Computed values

| crystal | symmetry | method | formation energy [eV per atom] |
|---|---|---|---|
| BaMn3O4 | Pmn21 | r2SCAN+U | -2.2 |
| orthorhombic VInCl3 | Imma | r2SCAN+U+rVV10 | -1.3 |